Relaxed structures from a DFT study of Ag on Ta's site at the 1/2⟨111⟩ 71° mixed dislocation in Ta (Im-3m)

They can include metastable forms and reference structures, such as a clean host or a free molecule. Learned potentials proposed many of the starting structures, and made any amorphous part.

The defect in the dipole's cell (AgTa413), relaxed in PBEsol with the first 222 atoms held:
414
Lattice="30.8487 0 -0.4737 1.2608 27.9065 0.4453 0 0 8.5265" pbc="T T T"
Ta 18.21 3.347 -0.18
Ta 26.488 3.178 -0.105
Ta 22.396 5.496 -0.124
Ta 30.56 5.538 -0.113
Ta 26.447 7.771 -0.126
Ta 18.468 7.927 -0.065
Ta 30.692 1.021 -0.037
Ta 14.782 10.532 0.032
Ta 7.152 10.682 0.148
Ta 10.999 13.112 0.087
Ta 7.092 15.407 0.147
Ta 3.541 8.005 0.234
Ta 10.897 8.396 0.165
Ta 4.018 3.467 0.433
Ta 8.194 5.916 0.442
Ta 8.321 1.388 0.553
Ta 16.731 1.161 0.71
Ta 12.544 3.618 0.685
Ta 20.988 3.244 0.791
Ta 25.112 5.465 0.83
Ta 16.938 5.655 0.817
Ta 29.119 7.811 0.797
Ta 29.246 3.231 0.864
Ta 21.11 7.844 0.857
Ta 17.312 10.373 0.935
Ta 13.34 8.198 1.018
Ta 13.573 13.009 0.996
Ta 13.613 17.757 0.997
Ta 9.647 20.142 1.04
Ta 5.534 22.376 1.026
Ta 13.698 22.417 1.038
Ta 9.606 24.735 1.019
Ta 5.402 26.893 0.951
Ta 6.077 8.172 1.098
Ta 9.707 10.812 1.052
Ta 5.829 12.969 1.112
Ta 9.69 15.467 1.05
Ta 5.74 17.719 1.105
Ta 13.751 26.983 1.077
Ta 2.086 10.318 1.183
Ta 2.459 5.63 1.303
Ta 2.677 1.157 1.415
Ta 6.875 3.611 1.431
Ta 11.108 1.388 1.567
Ta 15.388 3.482 1.689
Ta 11.217 5.923 1.664
Ta 23.741 3.183 1.763
Ta 27.831 5.48 1.782
Ta 19.676 5.563 1.765
Ta 23.771 7.785 1.788
Ta 15.867 8.04 1.885
Ta 8.526 8.387 1.937
Ta 8.203 26.988 1.936
Ta 12.26 10.707 1.957
Ta 8.401 13.1 2.016
Ta 12.291 15.434 1.957
Ta 8.356 17.796 2.011
Ta 12.322 20.127 1.968
Ta 8.263 22.433 1.974
Ta 12.353 24.729 1.994
Ta 4.626 10.489 2.079
Ta 16.543 26.885 2.065
Ta 0.925 7.888 2.187
Ta 1.184 3.33 2.306
Ta 5.258 5.752 2.266
Ta 5.515 1.293 2.397
Ta 9.711 3.66 2.478
Ta 13.907 1.295 2.568
Ta 26.488 3.178 2.737
Ta 18.21 3.347 2.662
Ta 22.396 5.496 2.718
Ta 30.56 5.538 2.73
Ta 14.147 5.773 2.69
Ta 26.447 7.771 2.716
Ta 30.692 1.021 2.806
Ta 18.468 7.927 2.778
Ta 14.782 10.532 2.874
Ta 10.998 13.112 2.929
Ta 10.988 17.809 2.925
Ta 10.982 22.448 2.926
Ta 6.848 24.683 2.892
Ta 10.978 27.022 2.926
Ta 10.897 8.396 3.007
Ta 7.152 10.682 2.99
Ta 7.092 15.407 2.989
Ta 6.974 20.103 2.959
Ta 3.541 8.005 3.076
Ta 4.018 3.467 3.275
Ta 8.194 5.916 3.284
Ta 8.321 1.388 3.396
Ta 12.544 3.618 3.527
Ta 16.731 1.161 3.552
Ta 20.988 3.244 3.633
Ta 29.119 7.81 3.639
Ta 29.246 3.231 3.706
Ta 25.112 5.465 3.672
Ta 16.938 5.655 3.659
Ta 21.11 7.844 3.699
Ta 17.312 10.373 3.777
Ta 13.573 13.009 3.838
Ta 13.613 17.757 3.839
Ta 5.402 26.893 3.793
Ta 6.078 8.172 3.94
Ta 13.341 8.199 3.86
Ta 9.707 10.812 3.894
Ta 9.69 15.466 3.893
Ta 5.74 17.719 3.947
Ta 9.647 20.142 3.882
Ta 5.534 22.376 3.869
Ta 13.698 22.417 3.88
Ta 9.606 24.735 3.861
Ta 13.751 26.983 3.919
Ta 2.086 10.318 4.026
Ta 5.829 12.969 3.954
Ta 2.459 5.63 4.145
Ta 2.677 1.157 4.257
Ta 6.875 3.611 4.273
Ta 11.108 1.388 4.409
Ta 15.388 3.482 4.531
Ta 11.216 5.923 4.506
Ta 23.74 3.183 4.605
Ta 27.831 5.48 4.624
Ta 19.676 5.563 4.607
Ta 23.771 7.785 4.63
Ta 15.867 8.04 4.727
Ta 8.527 8.387 4.779
Ta 12.26 10.707 4.799
Ta 12.291 15.434 4.799
Ta 12.322 20.127 4.81
Ta 8.263 22.433 4.816
Ta 12.353 24.729 4.836
Ta 8.203 26.988 4.778
Ta 4.626 10.489 4.921
Ta 8.401 13.1 4.858
Ta 8.356 17.796 4.853
Ta 16.543 26.885 4.907
Ta 0.925 7.888 5.029
Ta 1.184 3.33 5.148
Ta 5.258 5.752 5.108
Ta 5.515 1.293 5.239
Ta 9.711 3.66 5.32
Ta 13.907 1.295 5.41
Ta 18.21 3.347 5.504
Ta 14.147 5.773 5.532
Ta 30.692 1.021 5.648
Ta 26.488 3.178 5.58
Ta 22.396 5.496 5.561
Ta 30.56 5.538 5.572
Ta 26.447 7.771 5.558
Ta 18.468 7.927 5.62
Ta 14.782 10.532 5.716
Ta 6.848 24.683 5.734
Ta 10.897 8.396 5.849
Ta 7.152 10.682 5.833
Ta 10.999 13.113 5.771
Ta 7.092 15.407 5.831
Ta 10.988 17.809 5.767
Ta 6.974 20.103 5.801
Ta 10.982 22.448 5.768
Ta 10.978 27.022 5.768
Ta 3.541 8.005 5.918
Ta 4.018 3.467 6.117
Ta 8.194 5.916 6.127
Ta 8.321 1.388 6.238
Ta 16.731 1.161 6.394
Ta 12.544 3.618 6.369
Ta 20.988 3.244 6.476
Ta 29.246 3.231 6.548
Ta 25.112 5.465 6.514
Ta 16.938 5.655 6.501
Ta 21.11 7.843 6.541
Ta 29.119 7.811 6.482
Ta 17.312 10.373 6.619
Ta 5.402 26.893 6.635
Ta 13.341 8.198 6.702
Ta 9.707 10.812 6.736
Ta 13.573 13.009 6.68
Ta 9.69 15.467 6.735
Ta 13.613 17.757 6.681
Ta 9.647 20.142 6.724
Ta 5.534 22.376 6.711
Ta 13.698 22.417 6.722
Ta 9.606 24.735 6.703
Ta 6.077 8.172 6.782
Ta 5.829 12.969 6.796
Ta 5.74 17.719 6.789
Ta 13.751 26.983 6.761
Ta 2.086 10.318 6.868
Ta 2.459 5.63 6.987
Ta 2.677 1.157 7.099
Ta 6.875 3.611 7.115
Ta 11.108 1.388 7.251
Ta 11.217 5.923 7.347
Ta 23.741 3.183 7.447
Ta 15.388 3.482 7.373
Ta 19.676 5.563 7.45
Ta 27.831 5.48 7.467
Ta 23.771 7.785 7.473
Ta 15.867 8.04 7.57
Ta 8.527 8.387 7.621
Ta 12.26 10.707 7.641
Ta 12.291 15.434 7.642
Ta 8.203 26.988 7.62
Ta 8.401 13.1 7.7
Ta 8.356 17.796 7.695
Ta 12.322 20.127 7.653
Ta 8.263 22.433 7.659
Ta 12.353 24.729 7.678
Ta 16.543 26.885 7.75
Ta 4.626 10.49 7.763
Ta 0.925 7.888 7.871
Ta 1.184 3.33 7.99
Ta 5.258 5.752 7.95
Ta 5.515 1.293 8.081
Ta 9.712 3.66 8.162
Ta 13.907 1.295 8.252
Ta 14.147 5.772 8.374
Ta 10.988 17.809 8.61
Ta 6.974 20.103 8.643
Ta 10.982 22.448 8.611
Ta 6.848 24.683 8.577
Ta 10.978 27.022 8.611
Ta 22.343 0.925 -0.161
Ta 30.353 10.196 -0.192
Ta 30.262 14.955 -0.198
Ta 22.481 10.155 -0.083
Ta 26.403 12.448 -0.138
Ta 22.523 14.905 -0.08
Ta 18.66 12.714 -0.026
Ta 14.872 15.331 0.027
Ta 19.14 22.263 0.093
Ta 3.278 12.801 0.208
Ta 23.571 24.264 0.235
Ta 19.368 26.748 0.204
Ta 27.766 26.517 0.371
Ta 27.99 22.027 0.494
Ta 25.115 0.887 0.833
Ta 25.106 10.105 0.831
Ta 29.002 12.513 0.769
Ta 25.096 14.795 0.826
Ta 28.916 17.263 0.765
Ag 25.139 19.41 0.768
Ta 21.218 12.581 0.884
Ta 17.431 15.199 0.939
Ta 21.319 17.387 0.88
Ta 17.614 19.987 0.976
Ta 1.24 24.454 0.961
Ta 1.703 19.912 1.148
Ta 21.953 22.125 1.057
Ta 17.886 24.565 1.092
Ta 1.958 15.119 1.18
Ta 22.196 26.604 1.188
Ta 26.382 24.226 1.301
Ta 30.58 26.624 1.365
Ta 30.867 22.171 1.502
Ta 19.553 1.025 1.692
Ta 27.736 10.119 1.744
Ta 27.688 14.827 1.734
Ta 31.459 17.432 1.675
Ta 27.889 0.925 1.823
Ta 19.88 10.249 1.844
Ta 23.803 12.477 1.798
Ta 19.969 15.051 1.847
Ta 23.821 17.168 1.817
Ta 27.55 19.575 1.811
Ta 16.119 12.861 1.907
Ta 16.212 17.662 1.91
Ta 20.226 19.871 1.863
Ta 4.066 24.587 1.927
Ta 4.322 20.023 2.043
Ta 16.415 22.352 1.989
Ta 0.727 12.642 2.147
Ta 4.514 15.278 2.082
Ta 24.878 21.976 2.106
Ta 20.711 24.422 2.071
Ta 24.988 26.519 2.192
Ta 29.231 24.306 2.337
Ta 30.258 14.956 2.643
Ta 22.343 0.926 2.681
Ta 30.352 10.199 2.651
Ta 26.405 12.45 2.704
Ta 26.4 17.11 2.7
Ta 22.755 19.709 2.699
Ta 30.011 19.756 2.654
Ta 22.48 10.153 2.759
Ta 18.659 12.713 2.815
Ta 22.511 14.884 2.766
Ta 18.78 17.539 2.817
Ta 2.572 26.761 2.817
Ta 14.873 15.332 2.87
Ta 14.983 20.069 2.897
Ta 2.794 22.284 2.929
Ta 19.151 22.256 2.936
Ta 3.153 17.597 3.045
Ta 15.105 24.669 2.965
Ta 19.368 26.749 3.046
Ta 3.279 12.801 3.051
Ta 23.56 24.282 3.081
Ta 27.767 26.522 3.211
Ta 27.927 22.002 3.33
Ta 29.002 12.514 3.608
Ta 28.932 17.253 3.604
Ta 25.195 19.503 3.603
Ta 25.115 0.888 3.675
Ta 25.106 10.105 3.674
Ta 21.217 12.58 3.73
Ta 25.089 14.807 3.667
Ta 21.314 17.382 3.721
Ta 17.433 15.198 3.781
Ta 17.625 19.986 3.814
Ta 1.24 24.456 3.803
Ta 21.954 22.12 3.897
Ta 17.888 24.565 3.934
Ta 1.957 15.119 4.021
Ta 1.699 19.909 3.989
Ta 22.191 26.609 4.03
Ta 26.384 24.243 4.134
Ta 30.575 26.62 4.207
Ta 30.854 22.171 4.343
Ta 19.552 1.026 4.534
Ta 31.46 17.429 4.519
Ta 27.737 10.118 4.586
Ta 23.804 12.479 4.639
Ta 27.693 14.818 4.585
Ta 23.834 17.2 4.642
Ta 27.888 0.924 4.666
Ta 19.879 10.248 4.686
Ta 16.119 12.861 4.748
Ta 19.972 15.055 4.692
Ta 27.556 19.542 4.67
Ta 20.211 19.869 4.706
Ta 16.209 17.662 4.752
Ta 16.415 22.352 4.83
Ta 4.065 24.586 4.769
Ta 4.513 15.278 4.925
Ta 4.317 20.024 4.885
Ta 20.713 24.422 4.912
Ta 0.729 12.639 4.988
Ta 24.891 21.982 4.953
Ta 24.985 26.52 5.036
Ta 29.225 24.299 5.177
Ta 22.343 0.926 5.524
Ta 30.353 10.196 5.493
Ta 26.403 12.45 5.547
Ta 30.26 14.956 5.485
Ta 26.378 17.119 5.543
Ta 30.017 19.752 5.5
Ta 22.481 10.154 5.601
Ta 22.514 14.894 5.597
Ta 22.756 19.704 5.564
Ta 18.659 12.712 5.659
Ta 14.874 15.331 5.711
Ta 18.774 17.535 5.656
Ta 14.981 20.07 5.738
Ta 2.57 26.758 5.659
Ta 2.793 22.284 5.772
Ta 19.152 22.259 5.774
Ta 15.106 24.669 5.807
Ta 3.279 12.801 5.893
Ta 3.156 17.595 5.889
Ta 23.551 24.287 5.921
Ta 19.368 26.748 5.889
Ta 27.768 26.518 6.054
Ta 27.936 21.989 6.185
Ta 29.001 12.512 6.449
Ta 25.174 19.505 6.438
Ta 25.115 0.886 6.518
Ta 25.107 10.104 6.515
Ta 25.101 14.806 6.515
Ta 28.925 17.249 6.451
Ta 21.218 12.579 6.571
Ta 17.432 15.199 6.623
Ta 21.309 17.386 6.572
Ta 1.237 24.451 6.645
Ta 17.616 19.985 6.655
Ta 21.951 22.128 6.744
Ta 1.7 19.909 6.837
Ta 17.884 24.566 6.775
Ta 1.958 15.118 6.863
Ta 22.194 26.608 6.874
Ta 26.376 24.228 6.976
Ta 30.578 26.624 7.049
Ta 30.858 22.163 7.183
Ta 19.554 1.024 7.377
Ta 27.738 10.117 7.429
Ta 27.701 14.802 7.418
Ta 31.454 17.434 7.361
Ta 27.888 0.922 7.508
Ta 19.88 10.251 7.528
Ta 23.801 12.476 7.482
Ta 19.973 15.052 7.533
Ta 23.818 17.191 7.471
Ta 27.525 19.54 7.524
Ta 20.189 19.872 7.545
Ta 16.119 12.861 7.59
Ta 16.21 17.662 7.595
Ta 4.066 24.586 7.611
Ta 4.319 20.023 7.726
Ta 16.414 22.352 7.674
Ta 0.728 12.64 7.832
Ta 4.513 15.278 7.766
Ta 24.903 21.97 7.798
Ta 20.711 24.423 7.752
Ta 24.985 26.513 7.88
Ta 29.234 24.302 8.018
Ta 29.99 19.754 8.339
Ta 26.386 17.077 8.368
Ta 22.693 19.71 8.389
Ta 18.772 17.534 8.502
Ta 2.571 26.759 8.501
Ta 14.979 20.069 8.58
Ta 2.795 22.285 8.613
Ta 15.105 24.669 8.648
Ta 3.152 17.596 8.73

The defect in the dipole's cell (AgTa413), relaxed in PBEsol with the first 219 atoms held:
414
Lattice="30.8487 0 -0.4737 1.2608 27.9065 0.4453 0 0 8.5265" pbc="T T T"
Ta 18.21 3.347 -0.18
Ta 30.353 10.195 -0.191
Ta 26.488 3.178 -0.105
Ta 22.396 5.496 -0.124
Ta 30.56 5.538 -0.113
Ta 26.447 7.771 -0.126
Ta 18.468 7.927 -0.065
Ta 30.692 1.021 -0.037
Ta 14.782 10.532 0.032
Ta 7.152 10.682 0.148
Ta 10.999 13.112 0.087
Ta 7.092 15.407 0.147
Ta 3.541 8.005 0.234
Ta 10.897 8.396 0.165
Ta 3.28 12.8 0.208
Ta 4.018 3.467 0.433
Ta 8.194 5.916 0.442
Ta 8.321 1.388 0.553
Ta 12.544 3.618 0.685
Ta 20.988 3.244 0.791
Ta 25.112 5.465 0.83
Ta 16.938 5.655 0.817
Ta 29.119 7.811 0.797
Ta 29.246 3.231 0.864
Ta 21.11 7.844 0.857
Ta 13.34 8.198 1.018
Ta 9.647 20.142 1.04
Ta 5.534 22.376 1.026
Ta 9.606 24.735 1.019
Ta 5.402 26.893 0.951
Ta 6.077 8.172 1.098
Ta 9.707 10.812 1.052
Ta 5.829 12.969 1.112
Ta 9.69 15.467 1.05
Ta 5.74 17.719 1.105
Ta 13.751 26.983 1.077
Ta 2.086 10.318 1.183
Ta 2.459 5.63 1.303
Ta 2.677 1.157 1.415
Ta 6.875 3.611 1.431
Ta 11.108 1.388 1.567
Ta 15.388 3.482 1.689
Ta 11.217 5.923 1.664
Ta 23.741 3.183 1.763
Ta 27.831 5.48 1.782
Ta 19.676 5.563 1.765
Ta 23.771 7.785 1.788
Ta 15.867 8.04 1.885
Ta 8.526 8.387 1.937
Ta 4.061 24.584 1.924
Ta 8.203 26.988 1.936
Ta 12.26 10.707 1.957
Ta 8.401 13.1 2.016
Ta 8.356 17.796 2.011
Ta 4.319 20.026 2.043
Ta 8.263 22.433 1.974
Ta 12.353 24.729 1.994
Ta 4.626 10.489 2.079
Ta 4.515 15.278 2.082
Ta 0.925 7.888 2.187
Ta 1.184 3.33 2.306
Ta 5.258 5.752 2.266
Ta 5.515 1.293 2.397
Ta 9.711 3.66 2.478
Ta 13.907 1.295 2.568
Ta 26.488 3.178 2.737
Ta 18.21 3.347 2.662
Ta 22.396 5.496 2.718
Ta 30.56 5.538 2.73
Ta 14.147 5.773 2.69
Ta 26.447 7.771 2.716
Ta 30.353 10.195 2.651
Ta 30.692 1.021 2.806
Ta 18.468 7.927 2.778
Ta 2.568 26.757 2.815
Ta 14.782 10.532 2.874
Ta 10.998 13.112 2.929
Ta 10.988 17.809 2.925
Ta 10.982 22.448 2.926
Ta 6.848 24.683 2.892
Ta 10.978 27.022 2.926
Ta 10.897 8.396 3.007
Ta 7.152 10.682 2.99
Ta 7.092 15.407 2.989
Ta 3.157 17.596 3.046
Ta 6.974 20.103 2.959
Ta 3.541 8.005 3.076
Ta 3.28 12.8 3.051
Ta 4.018 3.467 3.275
Ta 8.194 5.916 3.284
Ta 8.321 1.388 3.396
Ta 12.544 3.618 3.527
Ta 20.988 3.244 3.633
Ta 29.119 7.81 3.639
Ta 29.246 3.231 3.706
Ta 25.112 5.465 3.672
Ta 16.938 5.655 3.659
Ta 21.11 7.844 3.699
Ta 5.402 26.893 3.793
Ta 6.078 8.172 3.94
Ta 13.341 8.199 3.86
Ta 9.707 10.812 3.894
Ta 9.69 15.466 3.893
Ta 5.74 17.719 3.947
Ta 9.647 20.142 3.882
Ta 5.534 22.376 3.869
Ta 9.606 24.735 3.861
Ta 13.751 26.983 3.919
Ta 2.086 10.318 4.026
Ta 5.829 12.969 3.954
Ta 2.459 5.63 4.145
Ta 2.677 1.157 4.257
Ta 6.875 3.611 4.273
Ta 11.108 1.388 4.409
Ta 15.388 3.482 4.531
Ta 11.216 5.923 4.506
Ta 23.74 3.183 4.605
Ta 27.831 5.48 4.624
Ta 19.676 5.563 4.607
Ta 23.771 7.785 4.63
Ta 15.867 8.04 4.727
Ta 8.527 8.387 4.779
Ta 12.26 10.707 4.799
Ta 8.263 22.433 4.816
Ta 4.061 24.584 4.767
Ta 12.353 24.729 4.836
Ta 8.203 26.988 4.778
Ta 4.626 10.489 4.921
Ta 8.401 13.1 4.858
Ta 4.515 15.278 4.924
Ta 8.356 17.796 4.853
Ta 4.319 20.026 4.885
Ta 0.925 7.888 5.029
Ta 1.184 3.33 5.148
Ta 5.258 5.752 5.108
Ta 5.515 1.293 5.239
Ta 9.711 3.66 5.32
Ta 13.907 1.295 5.41
Ta 18.21 3.347 5.504
Ta 14.147 5.773 5.532
Ta 30.353 10.195 5.493
Ta 30.692 1.021 5.648
Ta 26.488 3.178 5.58
Ta 22.396 5.496 5.561
Ta 30.56 5.538 5.572
Ta 26.447 7.771 5.558
Ta 18.468 7.927 5.62
Ta 14.782 10.532 5.716
Ta 6.848 24.683 5.734
Ta 2.568 26.757 5.657
Ta 10.897 8.396 5.849
Ta 7.152 10.682 5.833
Ta 10.999 13.113 5.771
Ta 7.092 15.407 5.831
Ta 10.988 17.809 5.767
Ta 6.974 20.103 5.801
Ta 10.982 22.448 5.768
Ta 10.978 27.022 5.768
Ta 3.541 8.005 5.918
Ta 3.28 12.8 5.893
Ta 3.157 17.596 5.889
Ta 4.018 3.467 6.117
Ta 8.194 5.916 6.127
Ta 8.321 1.388 6.238
Ta 12.544 3.618 6.369
Ta 20.988 3.244 6.476
Ta 29.246 3.231 6.548
Ta 25.112 5.465 6.514
Ta 16.938 5.655 6.501
Ta 21.11 7.843 6.541
Ta 29.119 7.811 6.482
Ta 5.402 26.893 6.635
Ta 13.341 8.198 6.702
Ta 9.707 10.812 6.736
Ta 9.69 15.467 6.735
Ta 9.647 20.142 6.724
Ta 5.534 22.376 6.711
Ta 9.606 24.735 6.703
Ta 6.077 8.172 6.782
Ta 5.829 12.969 6.796
Ta 5.74 17.719 6.789
Ta 13.751 26.983 6.761
Ta 2.086 10.318 6.868
Ta 2.459 5.63 6.987
Ta 2.677 1.157 7.099
Ta 6.875 3.611 7.115
Ta 11.108 1.388 7.251
Ta 11.217 5.923 7.347
Ta 23.741 3.183 7.447
Ta 15.388 3.482 7.373
Ta 19.676 5.563 7.45
Ta 27.831 5.48 7.467
Ta 23.771 7.785 7.473
Ta 15.867 8.04 7.57
Ta 8.527 8.387 7.621
Ta 12.26 10.707 7.641
Ta 4.061 24.584 7.609
Ta 8.203 26.988 7.62
Ta 8.401 13.1 7.7
Ta 8.356 17.796 7.695
Ta 4.319 20.026 7.727
Ta 8.263 22.433 7.659
Ta 12.353 24.729 7.678
Ta 4.626 10.49 7.763
Ta 4.515 15.278 7.767
Ta 0.925 7.888 7.871
Ta 1.184 3.33 7.99
Ta 5.258 5.752 7.95
Ta 5.515 1.293 8.081
Ta 9.712 3.66 8.162
Ta 13.907 1.295 8.252
Ta 14.147 5.772 8.374
Ta 2.568 26.757 8.5
Ta 10.988 17.809 8.61
Ta 6.974 20.103 8.643
Ta 10.982 22.448 8.611
Ta 6.848 24.683 8.577
Ta 10.978 27.022 8.611
Ta 3.157 17.596 8.731
Ta 22.342 0.926 -0.156
Ta 30.259 14.95 -0.196
Ta 22.481 10.153 -0.088
Ta 26.404 12.452 -0.137
Ta 22.517 14.885 -0.096
Ta 18.658 12.712 -0.035
Ta 19.185 22.235 0.084
Ta 19.376 26.736 0.207
Ta 23.557 24.279 0.27
Ta 27.778 26.533 0.373
Ta 27.923 22.01 0.502
Ta 16.734 1.158 0.711
Ta 25.115 0.894 0.835
Ta 25.105 10.104 0.829
Ta 29.001 12.513 0.767
Ta 25.095 14.808 0.816
Ta 28.931 17.24 0.77
Ta 25.141 19.562 0.791
Ta 17.312 10.371 0.934
Ta 21.219 12.572 0.878
Ta 17.424 15.198 0.929
Ta 21.294 17.338 0.875
Ta 13.572 13.009 0.995
Ta 13.61 17.758 0.992
Ta 17.626 19.983 0.955
Ta 13.699 22.421 1.035
Ta 1.235 24.448 0.962
Ta 22.027 22.098 1.075
Ta 17.903 24.555 1.094
Ta 1.961 15.117 1.182
Ta 1.7 19.908 1.156
Ta 22.192 26.609 1.199
Ta 26.405 24.271 1.304
Ta 30.586 26.626 1.365
Ta 30.845 22.16 1.5
Ta 19.552 1.027 1.694
Ta 27.736 10.121 1.744
Ta 27.688 14.825 1.739
Ta 31.459 17.43 1.68
Ta 27.891 0.928 1.824
Ta 19.879 10.247 1.841
Ta 23.805 12.479 1.791
Ta 19.963 15.03 1.841
Ta 23.839 17.201 1.78
Ta 27.545 19.548 1.829
Ta 20.212 19.856 1.821
Ta 16.116 12.86 1.902
Ta 16.21 17.664 1.901
Ta 12.289 15.434 1.955
Ta 12.323 20.129 1.964
Ta 16.425 22.35 1.982
Ta 0.727 12.639 2.149
Ta 20.73 24.415 2.081
Ta 16.552 26.882 2.066
Ta 25.024 22.021 2.176
Ta 24.985 26.529 2.209
Ta 29.24 24.314 2.342
Ta 30.258 14.951 2.646
Ta 22.342 0.931 2.687
Ta 26.405 12.453 2.702
Ta 22.515 14.906 2.742
Ta 26.375 17.129 2.698
Ta 22.749 19.699 2.689
Ta 30 19.744 2.661
Ta 22.482 10.155 2.755
Ta 18.658 12.711 2.811
Ta 18.781 17.535 2.8
Ta 14.873 15.333 2.866
Ta 14.985 20.074 2.889
Ta 19.179 22.242 2.92
Ta 2.789 22.282 2.93
Ta 15.116 24.667 2.963
Ta 19.372 26.743 3.049
Ta 23.559 24.296 3.103
Ta 27.777 26.534 3.218
Ta 27.945 22.019 3.348
Ta 16.734 1.159 3.552
Ta 29.002 12.511 3.609
Ta 28.933 17.239 3.614
Ta 25.169 19.524 3.624
Ta 25.114 0.894 3.679
Ta 25.107 10.104 3.671
Ta 21.221 12.578 3.718
Ta 25.096 14.804 3.665
Ta 21.307 17.373 3.703
Ta 17.311 10.371 3.775
Ta 13.571 13.009 3.836
Ta 17.43 15.202 3.773
Ta 13.607 17.758 3.833
Ta 17.614 19.985 3.799
Ta 1.234 24.448 3.804
Ta 21.976 22.124 3.918
Ta 13.697 22.421 3.875
Ta 17.902 24.556 3.934
Ta 1.961 15.117 4.024
Ta 1.698 19.909 3.998
Ta 22.191 26.611 4.04
Ta 26.393 24.259 4.149
Ta 30.584 26.625 4.208
Ta 30.841 22.162 4.342
Ta 19.552 1.025 4.538
Ta 31.461 17.429 4.523
Ta 27.738 10.119 4.587
Ta 23.803 12.477 4.634
Ta 27.689 14.826 4.58
Ta 23.823 17.206 4.622
Ta 27.889 0.927 4.667
Ta 19.88 10.247 4.682
Ta 16.116 12.86 4.745
Ta 19.965 15.036 4.674
Ta 16.204 17.66 4.74
Ta 27.555 19.545 4.671
Ta 20.225 19.855 4.681
Ta 12.289 15.433 4.796
Ta 12.319 20.129 4.806
Ta 16.419 22.355 4.822
Ta 20.714 24.427 4.916
Ta 16.55 26.883 4.909
Ta 0.727 12.639 4.991
Ta 24.889 21.982 4.997
Ta 24.978 26.519 5.05
Ta 29.23 24.308 5.186
Ta 22.342 0.926 5.529
Ta 26.403 12.452 5.543
Ta 30.257 14.951 5.489
Ta 26.375 17.118 5.545
Ta 22.734 19.688 5.512
Ta 30.003 19.746 5.508
Ta 22.482 10.153 5.597
Ta 22.522 14.898 5.592
Ta 18.657 12.709 5.652
Ta 14.87 15.332 5.707
Ta 18.772 17.537 5.652
Ta 14.974 20.073 5.728
Ta 19.165 22.243 5.771
Ta 2.787 22.282 5.771
Ta 15.111 24.669 5.805
Ta 23.541 24.273 5.949
Ta 19.37 26.744 5.892
Ta 27.769 26.526 6.056
Ta 27.908 22.004 6.193
Ta 16.735 1.157 6.395
Ta 25.114 0.891 6.52
Ta 25.107 10.103 6.514
Ta 29 12.512 6.452
Ta 25.104 14.789 6.503
Ta 28.928 17.243 6.458
Ta 21.292 17.355 6.534
Ta 25.154 19.501 6.468
Ta 17.312 10.372 6.617
Ta 21.217 12.57 6.561
Ta 17.426 15.196 6.614
Ta 17.582 19.983 6.636
Ta 1.233 24.448 6.646
Ta 13.572 13.008 6.679
Ta 13.607 17.759 6.677
Ta 21.946 22.1 6.747
Ta 13.697 22.42 6.719
Ta 1.699 19.908 6.84
Ta 17.9 24.555 6.777
Ta 1.96 15.117 6.865
Ta 22.185 26.604 6.884
Ta 26.393 24.254 6.988
Ta 30.581 26.622 7.049
Ta 30.841 22.162 7.186
Ta 19.552 1.022 7.38
Ta 27.737 10.119 7.428
Ta 27.69 14.824 7.425
Ta 23.828 17.143 7.446
Ta 31.458 17.429 7.365
Ta 27.89 0.927 7.508
Ta 19.879 10.247 7.525
Ta 23.802 12.474 7.476
Ta 19.97 15.047 7.522
Ta 27.523 19.54 7.528
Ta 20.132 19.855 7.494
Ta 16.117 12.861 7.587
Ta 12.287 15.433 7.639
Ta 16.199 17.657 7.587
Ta 12.316 20.129 7.648
Ta 16.412 22.357 7.669
Ta 0.726 12.639 7.833
Ta 24.92 22 7.837
Ta 20.734 24.396 7.765
Ta 16.552 26.88 7.752
Ta 24.981 26.518 7.891
Ta 29.234 24.309 8.027
Ag 22.679 19.609 8.325
Ta 30 19.746 8.345
Ta 26.359 17.133 8.389
Ta 14.87 15.332 8.55
Ta 18.779 17.536 8.486
Ta 14.975 20.074 8.577
Ta 2.787 22.281 8.614
Ta 15.112 24.667 8.647
